* Rb$_{2}$ClF in #123: LAK (remark: doubtful: the cell and its end members may not have kept one structure) formation energy referenced to the Fm$\bar{3}$m phases of RbF and RbCl 119.7 meV/atom